Simulation summary

| formula | space group | system | theory | remark | result |
|---|---|---|---|---|---|
| HfNbSnS6 | P312 | sheet, 1 layer | LDA | - | calculated VBM–CBM gap 0.00 eV |
| Ag3PdBa4 | Pmm2 | Au_Pd defect, 1 out of 4 | r²SCAN+D3(BJ)-ATM | - | electronic DOS in a window of about ±0.4 eV centered on the Fermi energy 0.687 states/eV per atom |
| Sn4NiCo | R-3m | (11-20) surface, 8.7 Å thick film | LDA | - | work function 4.76 eV |
| InBa2 | Pnma | (010) surface, 5.8 Å thick film | r²SCAN | - | work function 2.22 eV |
| Bi3Sc9C2N | P-3m1 | - | HSEsol | - | calculated VBM–CBM gap 0.00 eV |
| KCrS2 | P-3m1 | (10-10) surface, 9.3 Å film | SCAN+rVV10 | - | VBM depth below vacuum 4.56 eV |
| LaMn6Sn4Ge2 | P6/mmm | (10-11) surface, 12.2 Å film | PBEsol | - | work function 4.45 eV |
| RuTaB | Pmma | - | r²SCAN | - | lattice parameter a 10.79 Å; lattice parameter b 3.198 Å; c-axis lattice parameter 6.308 Å |
| lanthanum yttrium sulfide | P21/m | (100) surface, 15.6 Å thick film | PBEsol | - | calculated VBM–CBM gap 0.97 eV |
| ScNi7 | P-6m2 | Fe substituting for Ni (site 3 of 3), 1 in 21 | SOGGA | - | electronic DOS in a window of about ±0.4 eV centered on the Fermi energy 1.271 states/eV per atom; spin polarisation in the vicinity of the Fermi level -38.19 %; net spin magnetic moment per cell 9.305 Bohr magnetons; largest local spin magnetic moment μ_spin 2.681 Bohr magnetons |
| TaMn | Pm-3m | (110) surface, 12.8 Å film | PBEsol | - | specific surface energy 3.23 J/m² |
| ZrTi2Pt9 | P4/mmm | neutral Pt vacancy (site 4 of 4), 24-atom cell, from the pure elements | TM | doubtful: it includes the strain energy of another functional's geometry | formation enthalpy 2.44 eV |
| Mg3WN4 | Pmn21 | Ta substituting for W, 1 in 4 | r²SCAN | - | net spin magnetic moment per cell 1 Bohr magnetons; largest local spin magnetic moment μ_spin 0.200 Bohr magnetons |
| Ni3Co5Si4 | Pm | - | HISS | - | electronic DOS in a window of about ±0.4 eV centered on the Fermi energy 0.345 states/eV per atom |
| NbPt6Ni2 | C2/m | - | HSE12s | - | electronic DOS in a window of about ±0.2 eV centered on the Fermi energy 0.667 states/eV per atom |
| Pt2HfMgSr | I-4m2 | (100) surface, 8.7 Å thick film | r²SCAN | - | electronic DOS in a window of about ±0.2 eV centered on the Fermi energy 0.712 states/eV per atom |